- reaction [Ni(H2O)6]²⁺ + CN⁻ ⇌ [Ni(CN)(H2O)5]⁺ + H2O in aqueous solution, ligand, in any protonation state: cyanide: r2SCAN-D4/SMD//B3LYP-D4 with no outer waters (remark: the same calculation in ωB97M-V/SMD missed its lab check; the method's mean absolute error on like measurements is 8.8 log units) log10 of the binding constant at 25 °C 13.6
- formation of [PtCl4]²⁻ from [PtCl3(H2O)]⁻ and Cl⁻ with loss of H2O in aqueous solution: DLPNO-CCSD(T)/CBS//B3LYP-D4 plus ωB97M-V/SMD solvation with no outer waters (remark: the same calculation in ωB97M-V/SMD missed its lab check; the method's mean absolute error on like measurements is 9.5 log units) log10 of the binding constant at 25 °C 7.2
- formation of the neutral aqueous complex [FeF2(H2O)4] from [FeF(H2O)5]⁺ and F⁻ with release of H2O: r2SCAN-D4/SMD//B3LYP-D4 with 12 explicit outer waters (remark: the same calculation in ωB97M-V/SMD missed its lab check; the method's mean absolute error on like measurements is 1.9 log units) log10 of the binding constant at 25 °C 0.1
- reaction [Y(HO2)(H2O)6]²⁺ + HO2⁻ ⇌ [Y(HO2)2(H2O)5]⁺ + H2O in aqueous solution, ligand, in any protonation state: peroxide: DLPNO-CCSD(T)/CBS//B3LYP-D4 plus ωB97M-V/SMD solvation with no outer waters (remark: the same calculation in ωB97M-V/SMD missed its lab check; the method's mean absolute error on like measurements is 9.5 log units) log10 of the binding constant at 25 °C 10.8
- reaction [Co(H2O)6]³⁺ + C4H4O6²⁻ ⇌ [Co(C4H4O6)(H2O)4]⁺ + 2 H2O in aqueous solution, ligand, in any protonation state: L-tartrate: r2SCAN-D4/SMD//B3LYP-D4 with 12 explicit outer waters (remark: the same calculation in ωB97M-V/SMD missed its lab check; the method's mean absolute error on like measurements is 1.9 log units) log10 of the binding constant at 25 °C 14.1
- aqueous F⁻ association ([Sr(H2O)9]²⁺ + F⁻ = [SrF(H2O)7]⁺ + 2 H2O): PBE0-D3(BJ)/SMD//B3LYP-D4 with no outer waters (remark: the same calculation in ωB97M-V/SMD missed its lab check; the method's mean absolute error on like measurements is 8.8 log units) log10 of the binding constant at 25 °C 11.9
- the aqueous equilibrium [Pb(H2O)6]²⁺ + SO4²⁻ ⇌ [Pb(SO4)(H2O)3] + 3 H2O, ligand, in any protonation state: sulfate: PBE0-D3(BJ)/SMD//B3LYP-D4 with no outer waters (remark: the same calculation in ωB97M-V/SMD missed its lab check; the method's mean absolute error on like measurements is 8.8 log units) log10 of the binding constant at 25 °C 12.3
- reaction of [Ru(H2O)6]³⁺ with C2H3N in water to yield [Ru(C2H3N)(H2O)5]³⁺ and H2O, ligand, in any protonation state: acetonitrile: r2SCAN-D4/SMD//B3LYP-D4 with 12 explicit outer waters (remark: the same calculation in ωB97M-V/SMD missed its lab check; the method's mean absolute error on like measurements is 1.9 log units) log10 of the binding constant at 25 °C 9.2
- reaction of [Fe(NH2OH)2(H2O)4]³⁺ with NH2OH in water to yield [Fe(NH2OH)3(H2O)3]³⁺ and H2O, ligand, in any protonation state: hydroxylamine: LC-ωPBE-D3(BJ)/SMD//B3LYP-D4 with no outer waters (remark: the same calculation in ωB97M-V/SMD missed its lab check; the method's mean absolute error on like measurements is 8.8 log units) log10 of the binding constant at 25 °C 6.6
- ligand exchange reaction [Al(H2O)6]³⁺ + H2NSO3⁻ → [Al(H2NSO3)(H2O)5]²⁺ + H2O in water, ligand, in any protonation state: sulfamate: ωB97M-V/SMD//B3LYP-D4 with 12 explicit outer waters plus a DLPNO-CCSD(T) correction found without them (remark: the same calculation in ωB97M-V/SMD missed its lab check; the method's mean absolute error on like measurements is 2.3 log units) log10 of the binding constant at 25 °C -1.6
- reaction [Zn(H2O)6]²⁺ + CH3O3S⁻ ⇌ [Zn(CH3O3S)(H2O)5]⁺ + H2O in aqueous solution, ligand, in any protonation state: methanesulfonate: r2SCAN-D4/SMD//B3LYP-D4 with 12 explicit outer waters (remark: the same calculation in ωB97M-V/SMD missed its lab check; the method's mean absolute error on like measurements is 1.9 log units) log10 of the binding constant at 25 °C 1.3
- ligand exchange reaction [Ru(H2O)6]³⁺ + HS⁻ → [Ru(HS)(H2O)5]²⁺ + H2O in water, ligand, in any protonation state: sulfide: r2SCAN-D4/SMD//B3LYP-D4 with no outer waters (remark: the same calculation in ωB97M-V/SMD missed its lab check; the method's mean absolute error on like measurements is 8.8 log units) log10 of the binding constant at 25 °C 30.4
- the aqueous equilibrium [Ag(H2O)5]⁺ + NH3 ⇌ [Ag(NH3)(H2O)3]⁺ + 2 H2O: DLPNO-CCSD(T)/CBS//B3LYP-D4 plus ωB97M-V/SMD solvation with no outer waters (remark: the same calculation in ωB97M-V/SMD missed its lab check; the method's mean absolute error on like measurements is 9.5 log units; a structure keeps a stray imaginary mode) log10 of the binding constant at 25 °C 8.0
- reaction [Fe(H2O)6]²⁺ + CH2N5⁻ ⇌ [Fe(CH2N5)(H2O)5]⁺ + H2O in aqueous solution, ligand, in any protonation state: 5-aminotetrazolate: r2SCAN-D4/SMD//B3LYP-D4 with no outer waters (remark: the same calculation in ωB97M-V/SMD missed its lab check; the method's mean absolute error on like measurements is 8.8 log units) log10 of the binding constant at 25 °C 5.5
- formation of the neutral aqueous complex [TiCl4(H2O)2] from [TiCl3(H2O)3]⁺ and Cl⁻ with release of H2O: ωB97M-V/SMD//B3LYP-D4 with 12 explicit outer waters (remark: this method missed its lab check; the method's mean absolute error on like measurements is 1.8 log units) log10 of the binding constant at 25 °C -1.5, standard Gibbs energy of reaction at 25 °C 8.6 kJ/mol
- ligand substitution [Cu(H2O)4]⁺ + CH3O3S⁻ → [Cu(CH3O3S)(H2O)3] + H2O in aqueous solution, ligand, in any protonation state: methanesulfonate: PBE0-D3(BJ)/SMD//B3LYP-D4 with no outer waters (remark: the same calculation in ωB97M-V/SMD missed its lab check; the method's mean absolute error on like measurements is 8.8 log units) log10 of the binding constant at 25 °C 0.6
- solution-phase equilibrium NH2OH + [Pb(NH2OH)(H2O)5]²⁺ ⇌ [Pb(NH2OH)2(H2O)3]²⁺ + 2 H2O (solvent: water), ligand, in any protonation state: hydroxylamine: ωB97M-V/SMD//B3LYP-D4 with no outer waters (remark: this method missed its lab check; the method's mean absolute error on like measurements is 8.1 log units) log10 of the binding constant at 25 °C 3.0, standard Gibbs energy of reaction at 25 °C -16.9 kJ/mol
- displacement of 2 H2O from [Cu(H2O)6]²⁺(aq) by C3H6NO3⁻(aq) to form [Cu(C3H6NO3)(H2O)4]⁺(aq), ligand, in any protonation state: L-serinate: PBE0-D3(BJ)/SMD//B3LYP-D4 with 12 explicit outer waters (remark: the same calculation in ωB97M-V/SMD missed its lab check; the method's mean absolute error on like measurements is 2.2 log units) log10 of the binding constant at 25 °C 11.9
- the aqueous equilibrium [Cu(H2O)6]²⁺ + H2P2O7²⁻ ⇌ [Cu(H2P2O7)(H2O)5] + H2O, ligand, in any protonation state: pyrophosphate: PBE0-D3(BJ)/SMD//B3LYP-D4 with no outer waters (remark: the same calculation in ωB97M-V/SMD missed its lab check; the method's mean absolute error on like measurements is 8.8 log units) log10 of the binding constant at 25 °C 13.4
- displacement of 2 H2O from [Cu(H2O)6]²⁺(aq) by C4H4NO2⁻(aq) to form [Cu(C4H4NO2)(H2O)4]⁺(aq), ligand, in any protonation state: succinimidate: ωB97M-V/SMD//B3LYP-D4 with 12 explicit outer waters (remark: this method missed its lab check; the method's mean absolute error on like measurements is 1.8 log units; a structure keeps a stray imaginary mode) log10 of the binding constant at 25 °C 7.1, standard Gibbs energy of reaction at 25 °C -40.8 kJ/mol
- reaction [Mn(H2O)6]²⁺ + C3H3N2⁻ ⇌ [Mn(C3H4N2)(OH)(H2O)4]⁺ + H2O in aqueous solution, ligand, in any protonation state: pyrazole: PBE0-D3(BJ)/SMD//B3LYP-D4 with 12 explicit outer waters (remark: the same calculation in ωB97M-V/SMD missed its lab check; the method's mean absolute error on like measurements is 2.2 log units) log10 of the binding constant at 25 °C 7.0
- the aqueous equilibrium [Hg(H2O)6]²⁺ + C2O4²⁻ ⇌ [Hg(C2O4)(H2O)3] + 3 H2O, ligand, in any protonation state: oxalate: ωB97M-V/SMD//B3LYP-D4 with 12 explicit outer waters (remark: this method missed its lab check; the method's mean absolute error on like measurements is 1.8 log units) log10 of the binding constant at 25 °C 6.6, standard Gibbs energy of reaction at 25 °C -37.8 kJ/mol
- solution equilibrium [In(H2O)6]^3+ + C2H7NO <=> [In(C2H7NO)(H2O)4]^3+ + 2 H2O with water as the solvent, ligand, in any protonation state: ethanolamine: r2SCAN-D4/SMD//B3LYP-D4 with 12 explicit outer waters (remark: the same calculation in ωB97M-V/SMD missed its lab check; the method's mean absolute error on like measurements is 1.9 log units; a structure keeps a stray imaginary mode) log10 of the binding constant at 25 °C 4.8
- reaction [Mn(H2O)6]²⁺ + NO3⁻ ⇌ [Mn(NO3)(H2O)5]⁺ + H2O in aqueous solution, ligand, in any protonation state: nitrate: PBE0-D3(BJ)/SMD//B3LYP-D4 with 12 explicit outer waters (remark: the same calculation in ωB97M-V/SMD missed its lab check; the method's mean absolute error on like measurements is 2.2 log units) log10 of the binding constant at 25 °C 0.4
- displacement of 2 H2O from [Zn(H2O)6]²⁺(aq) by C3H6NO2⁻(aq) to form [Zn(C3H6NO2)(H2O)4]⁺(aq), ligand, in any protonation state: β-alaninate: DLPNO-CCSD(T)/CBS//B3LYP-D4 plus ωB97M-V/SMD solvation with no outer waters (remark: the same calculation in ωB97M-V/SMD missed its lab check; the method's mean absolute error on like measurements is 9.5 log units) log10 of the binding constant at 25 °C 13.5
- ligand exchange reaction [Ru(H2O)6]³⁺ + C2H3O2⁻ → [Ru(C2H3O2)(H2O)5]²⁺ + H2O in water, ligand, in any protonation state: acetate: ωB97M-V/C-PCM//B3LYP-D4 with no outer waters (remark: the same calculation in ωB97M-V/SMD missed its lab check) log10 of the binding constant at 25 °C 26.9
- [Pb(H2O)6]²⁺(aq) + NH2OH(aq) ⇌ [Pb(NH2OH)(H2O)5]²⁺(aq) + H2O, ligand, in any protonation state: hydroxylamine: r2SCAN-D4/SMD//B3LYP-D4 with no outer waters (remark: the same calculation in ωB97M-V/SMD missed its lab check; the method's mean absolute error on like measurements is 8.8 log units) log10 of the binding constant at 25 °C 1.6
- reaction [Ru(HO2)(H2O)5]²⁺ + HO2⁻ ⇌ [Ru(HO2)2(H2O)4]⁺ + H2O in aqueous solution, ligand, in any protonation state: peroxide: LC-ωPBE-D3(BJ)/SMD//B3LYP-D4 with no outer waters (remark: the same calculation in ωB97M-V/SMD missed its lab check; the method's mean absolute error on like measurements is 8.8 log units) log10 of the binding constant at 25 °C 21.5
- the aqueous equilibrium [Ni(NH3)(H2O)5]²⁺ + NH3 ⇌ [Ni(NH3)2(H2O)4]²⁺ + H2O: ωB97M-V/SMD//B3LYP-D4 with no outer waters (remark: this method missed its lab check; the method's mean absolute error on like measurements is 8.1 log units) log10 of the binding constant at 25 °C 5.0, standard Gibbs energy of reaction at 25 °C -28.8 kJ/mol
- displacement of 2 H2O from [Zn(H2O)6]²⁺(aq) by C5H7O2⁻(aq) to form [Zn(C5H7O2)(H2O)4]⁺(aq), ligand, in any protonation state: acetylacetonate: LC-ωPBE-D3(BJ)/SMD//B3LYP-D4 with no outer waters (remark: the same calculation in ωB97M-V/SMD missed its lab check; the method's mean absolute error on like measurements is 8.8 log units) log10 of the binding constant at 25 °C 14.6
- solution equilibrium [Ga(H2O)6]^3+ + C3H6NO2^- <=> [Ga(C3H6NO2)(H2O)4]^2+ + 2 H2O with water as the solvent, ligand, in any protonation state: L-alaninate: DLPNO-CCSD(T)/CBS//B3LYP-D4 plus ωB97M-V/SMD solvation with no outer waters (remark: the same calculation in ωB97M-V/SMD missed its lab check; the method's mean absolute error on like measurements is 9.5 log units) log10 of the binding constant at 25 °C 24.5
- the aqueous equilibrium [Ga(NH3)2(H2O)4]³⁺ + NH3 ⇌ [Ga(NH3)3(H2O)3]³⁺ + H2O: PBE0-D3(BJ)/SMD//B3LYP-D4 with 12 explicit outer waters (remark: the same calculation in ωB97M-V/SMD missed its lab check; the method's mean absolute error on like measurements is 2.2 log units) log10 of the binding constant at 25 °C 3.7